{"formula": "amorphous multicomponent oxide with In, Ga and Zn cations in a mole ratio of 2:1:1", "case": "In atom (bonded to 5 O; 2.56 Å from the defect) at interstitial H (charge -1; as a hydroxyl; nearest metals In at 2.5 Å, Zn at 2.5 Å, In at 2.6 Å, In at 2.6 Å and Zn at 2.7 Å)", "xc": "r²SCAN", "remark": "such values missed their lab check, which had only other elements; a learned potential made the glass; metals trap two of the electrons, and in HSE06 such forms are almost never as stable as charge +1", "quadrupole coupling C_Q of ¹¹⁵In [MHz]": -114, "field-gradient asymmetry η": 0.46}